Formula, Symmetry, Method, ω_max(Γ) of the simulation cell [1/cm]
AgGa6Sn, Amm2, MACE-MPA-0 (machine-learned potential), 136.4